Simulation summary

formula & system & method & remark & result \\
\hline
a-Ga-Zn-O (cation ratio Ga:Zn = 5:1) & O atom (bonded to 2 Ga and 1 Zn at 1.81 to 1.96 Å), pristine structure from quench run 6 & r²SCAN & such values missed their lab check; a learned potential made the glass & quadrupole coupling C_Q of ¹⁷O 5.23 MHz; field-gradient asymmetry η 0.15 \\
a-In-Zn-O (cation ratio In:Zn = 1:1) & O atom (bonded to 2 In and 2 Zn; 3.71 Å from the defect) at interstitial H (charge +1; as a hydroxyl; nearest metals In at 2.4 Å, Zn at 2.4 Å, In at 2.7 Å, Zn at 2.7 Å and In at 2.7 Å) & r²SCAN & such values missed their lab check; a learned potential made the glass & quadrupole coupling C_Q of ¹⁷O -3.62 MHz; field-gradient asymmetry η 0.34 \\
amorphous In-Ga oxide (In:Ga = 1:1) & O atom (bonded to 2 In and 1 Ga; 3.90 Å from the defect) at an O vacancy holding one H (charge -1; as H on metal; the missing O was bonded to 2 In and 2 Ga; nearest metals Ga at 2.3 Å, In at 2.3 Å, Ga at 2.5 Å, In at 2.7 Å and Ga at 2.8 Å) & LAK on r2SCAN geometries & such values missed their lab check; a learned potential made the glass; it may ionize in a larger cell; metals trap two of the electrons, and in HSE06 such forms are almost never as stable as charge +1 & quadrupole coupling C_Q of ¹⁷O 5.72 MHz \\
amorphous indium gallium zinc oxide with an atomic ratio of In:Ga:Zn = 3:1:2 & O atom (bonded to 2 In and 2 Zn; to 3 In and 1 Zn without the defect; 2.24 Å from the defect) at interstitial H (charge -1; as H on metal; nearest metals Zn at 1.7 Å, In at 1.8 Å, In at 2.8 Å, In at 2.8 Å and Ga at 3.4 Å) & r²SCAN & such values missed their lab check; a learned potential made the glass; usually not the lowest form at this charge; the sign means little, as η is near 1 & quadrupole coupling C_Q of ¹⁷O -1.94 MHz; field-gradient asymmetry η 0.93 \\
a-In-Zn-O (cation ratio In:Zn = 1:2) & O atom (bonded to 1 In and 3 Zn; 3.75 Å from the defect) at interstitial H (charge +1; as a hydroxyl; nearest metals Zn at 2.4 Å, Zn at 2.4 Å, Zn at 2.5 Å, Zn at 2.6 Å and In at 2.6 Å) & r²SCAN & such values missed their lab check; a learned potential made the glass; the sign means little, as η is near 1 & quadrupole coupling C_Q of ¹⁷O 2.69 MHz; field-gradient asymmetry η 0.96 \\
a-In-Ga-O (cation ratio In:Ga = 2:1) & O atom (bonded to 2 In and 1 Ga; 2.86 Å from the defect) at interstitial H (charge -1; as H on metal; nearest metals Ga at 1.6 Å, In at 2.1 Å, Ga at 3.0 Å, Ga at 3.1 Å and Ga at 3.4 Å) & HSE06 on r2SCAN geometries & such values missed their lab check; a learned potential made the glass; usually not the lowest form at this charge & quadrupole coupling C_Q of ¹⁷O 5.52 MHz \\
amorphous indium gallium zinc oxide with an atomic ratio of In:Ga:Zn = 2:3:1 & O atom (bonded to 3 In and 1 Zn; 3.33 Å from the defect) at an O vacancy (charge 0; the missing O was bonded to 3 In; nearest metals In at 1.4 Å, In at 2.1 Å, In at 2.2 Å, Ga at 3.1 Å and Zn at 3.3 Å) & HSE06 on r2SCAN geometries & such values missed their lab check; a learned potential made the glass & quadrupole coupling C_Q of ¹⁷O -2.68 MHz \\
amorphous Ga-Zn oxide (Ga:Zn = 1:1) & O atom (bonded to 2 Ga and 1 Zn; 3.53 Å from the defect) at interstitial H (charge +1; as a hydroxyl; nearest metals Ga at 2.4 Å, Zn at 2.6 Å, Ga at 3.2 Å, Zn at 3.4 Å and Zn at 3.6 Å) & HSE06 on r2SCAN geometries & such values missed their lab check; a learned potential made the glass; includes a lasting rearrangement of the glass & quadrupole coupling C_Q of ¹⁷O 4.30 MHz \\
amorphous indium gallium zinc oxide with an atomic ratio of In:Ga:Zn = 1:3:2 & O atom (bonded to 1 In, 1 Ga and 1 Zn; 2.91 Å from the defect) at an O vacancy with one H 3.6 Å away (charge -1; as H on metal; the missing O was bonded to 1 Ga and 3 Zn; the metals nearest to the vacant site are Zn at 1.2 Å, Ga at 1.6 Å, Zn at 2.4 Å, Ga at 3.0 Å and Ga at 3.5 Å) & r²SCAN & such values missed their lab check; a learned potential made the glass; metals trap two of the electrons, and in HSE06 such forms are almost never as stable as charge +1 & quadrupole coupling C_Q of ¹⁷O 6.29 MHz; field-gradient asymmetry η 0.21 \\
amorphous indium gallium zinc oxide with an atomic ratio of In:Ga:Zn = 1:4:1 & O atom (bonded to 1 In, 1 Ga and 1 Zn; 3.39 Å from the defect) at interstitial H (charge -1; as a hydroxyl; nearest metals Ga at 2.4 Å, Ga at 2.4 Å, Ga at 2.5 Å, In at 2.6 Å and Ga at 2.8 Å) & HSE06 on r2SCAN geometries & such values missed their lab check; a learned potential made the glass; metals trap two of the electrons, and in HSE06 such forms are almost never as stable as charge +1; includes a lasting rearrangement of the glass & quadrupole coupling C_Q of ¹⁷O -4.88 MHz \\
amorphous In-Zn oxide (In:Zn = 1:5) & O atom (bonded to 4 Zn; 2.61 Å from the defect) at an O vacancy holding one H (charge +1; as H on metal; the missing O was bonded to 4 Zn; nearest metals Zn at 1.9 Å, Zn at 2.0 Å, Zn at 2.2 Å, Zn at 2.3 Å and Zn at 2.7 Å) & HSE06 on r2SCAN geometries & such values missed their lab check; a learned potential made the glass & quadrupole coupling C_Q of ¹⁷O -3.19 MHz \\
amorphous In-Zn oxide (In:Zn = 5:1) & O atom (bonded to 3 In and 1 Zn at 2.02 to 2.32 Å), defect-free, quenched sample 5 & r²SCAN & such values missed their lab check; a learned potential made the glass & quadrupole coupling C_Q of ¹⁷O -1.77 MHz; field-gradient asymmetry η 0.63 \\
amorphous In-Zn oxide (In:Zn = 1:3) & O atom (bonded to 2 In and 2 Zn; 2.65 Å from the defect) at an O vacancy with one H 2.1 Å away (charge -1; as H on metal; the missing O was bonded to 2 In and 2 Zn; the metals nearest to the vacant site are Zn at 1.7 Å, In at 2.0 Å, Zn at 2.3 Å, In at 2.6 Å and Zn at 2.6 Å) & LAK on r2SCAN geometries & such values missed their lab check; a learned potential made the glass; it may ionize in a larger cell; metals trap two of the electrons, and in HSE06 such forms are almost never as stable as charge +1 & quadrupole coupling C_Q of ¹⁷O -2.64 MHz \\
amorphous indium gallium zinc oxide with an atomic ratio of In:Ga:Zn = 2:1:3 & O atom (bonded to 4 Zn; 2.80 Å from the defect) at an O vacancy (charge 0; the missing O was bonded to 1 In and 2 Zn; nearest metals Zn at 1.2 Å, In at 1.8 Å, Zn at 2.5 Å, Zn at 3.3 Å and Zn at 3.3 Å) & r²SCAN & such values missed their lab check; a learned potential made the glass & quadrupole coupling C_Q of ¹⁷O 1.44 MHz; field-gradient asymmetry η 0.19 \\
amorphous indium gallium zinc oxide with an atomic ratio of In:Ga:Zn = 3:2:1 & O atom (bonded to 1 In, 1 Ga and 1 Zn at 1.95 to 2.15 Å), pristine structure from quench run 4 & HSE06 on r2SCAN geometries & such values missed their lab check; a learned potential made the glass & quadrupole coupling C_Q of ¹⁷O 3.63 MHz \\
amorphous In-Ga-Zn oxide (In:Ga:Zn = 10:1:1) & O atom (bonded to 2 In and 1 Ga; 1.91 Å from the defect) at interstitial H (charge -1; as a hydroxyl; nearest metals In at 2.4 Å, In at 2.7 Å, In at 2.8 Å, Ga at 2.9 Å and In at 3.4 Å) & HSE06 on r2SCAN geometries & such values missed their lab check; a learned potential made the glass; the structure isn't a minimum in HSE06; it may ionize in a larger cell; metals trap two of the electrons, and in HSE06 such forms are almost never as stable as charge +1; includes a lasting rearrangement of the glass & quadrupole coupling C_Q of ¹⁷O 5.59 MHz \\
amorphous In-Ga-Zn oxide (In:Ga:Zn = 4:1:1) & O atom (neighbours In at 2.19 Å (which has 6 O), In at 2.21 Å (4 O), In at 2.23 Å (6 O), In at 2.23 Å (6 O); 2.85 Å from the defect) at interstitial H (charge -1; as H on metal; nearest metals In at 1.8 Å, In at 3.1 Å, In at 3.4 Å, In at 3.5 Å and In at 3.5 Å) & LAK on r2SCAN geometries & such values missed their lab check; a learned potential made the glass; usually not the lowest form at this charge & quadrupole coupling C_Q of ¹⁷O 1.53 MHz; field-gradient asymmetry η 0.52 \\
amorphous In-Ga oxide (In:Ga = 1:5) & O atom (bonded to 2 In and 2 Ga; 2.77 Å from the defect) at interstitial H (charge -1; as H on metal; nearest metals Ga at 1.6 Å, Ga at 2.1 Å, In at 2.9 Å, Ga at 3.0 Å and Ga at 3.0 Å) & r²SCAN & such values missed their lab check; a learned potential made the glass; usually not the lowest form at this charge & quadrupole coupling C_Q of ¹⁷O -2.06 MHz; field-gradient asymmetry η 0.36 \\
a-In-Ga-O (cation ratio In:Ga = 3:1) & O atom (bonded to 2 In and 2 Ga; to 1 In and 2 Ga without the defect; 2.47 Å from the defect) at interstitial H (charge -1; as H on metal; nearest metals Ga at 1.7 Å, In at 2.0 Å, Ga at 2.6 Å, In at 3.6 Å and Ga at 3.7 Å) & LAK on r2SCAN geometries & such values missed their lab check; a learned potential made the glass; usually not the lowest form at this charge & quadrupole coupling C_Q of ¹⁷O 2.85 MHz \\
amorphous Ga-Zn oxide (Ga:Zn = 1:5) & O atom (bonded to 1 Ga and 2 Zn at 1.82 to 1.96 Å) (the lower in coupling of 2 such), defect-free, quenched sample 7 & r²SCAN & such values missed their lab check; a learned potential made the glass & quadrupole coupling C_Q of ¹⁷O 5.00 MHz; field-gradient asymmetry η 0.49 \\
a-InGaZnO$_{4}$ & O atom (neighbours Ga at 2.02 Å (which has 5 O), In at 2.08 Å (5 O), In at 2.10 Å (5 O), Zn at 2.40 Å (5 O); 2.55 Å from the defect) at an O vacancy with one H 2.2 Å away (charge -1; as H on metal; the missing O was bonded to 1 In, 1 Ga and 1 Zn; the metals nearest to the vacant site are In at 1.6 Å, Ga at 1.7 Å, Zn at 2.5 Å, Zn at 2.7 Å and Ga at 3.7 Å) & LAK on r2SCAN geometries & such values missed their lab check; a learned potential made the glass; metals trap two of the electrons, and in HSE06 such forms are almost never as stable as charge +1 & quadrupole coupling C_Q of ¹⁷O 3.80 MHz; field-gradient asymmetry η 0.12 \\
amorphous In2O3 & O atom (bonded to 4 In; 2.46 Å from the defect) at an O vacancy holding two H (charge 0; as two H on metals; the missing O was bonded to 4 In; nearest metals In at 2.1 Å, In at 2.2 Å, In at 2.4 Å, In at 2.9 Å and In at 3.9 Å) & r²SCAN & such values missed their lab check; a learned potential made the glass & quadrupole coupling C_Q of ¹⁷O 1.85 MHz; field-gradient asymmetry η 0.61 \\
amorphous In-Ga oxide (In:Ga = 1:2) & O atom (bonded to 3 Ga; 2.71 Å from the defect) at an O vacancy with two H 3.5 and 4.1 Å away (charge 0; as two H on metals; the missing O was bonded to 1 In and 2 Ga; the metals nearest to the vacant site are Ga at 2.0 Å, In at 2.0 Å, Ga at 2.3 Å, In at 3.0 Å and In at 3.5 Å) & LAK on r2SCAN geometries & such values missed their lab check; a learned potential made the glass & quadrupole coupling C_Q of ¹⁷O 4.59 MHz \\
amorphous indium gallium zinc oxide with an atomic ratio of In:Ga:Zn = 4:2:3 & O atom (bonded to 1 In, 1 Ga and 1 Zn; 2.75 Å from the defect) at an O vacancy with one H 3.5 Å away (charge -1; as H on metal; the missing O was bonded to 3 In and 1 Zn; the metals nearest to the vacant site are In at 1.9 Å, In at 2.2 Å, In at 2.2 Å, In at 2.4 Å and Zn at 2.9 Å) & r²SCAN & such values missed their lab check; a learned potential made the glass; it may ionize in a larger cell; metals trap two of the electrons, and in HSE06 such forms are almost never as stable as charge +1 & quadrupole coupling C_Q of ¹⁷O 4.81 MHz; field-gradient asymmetry η 0.44 \\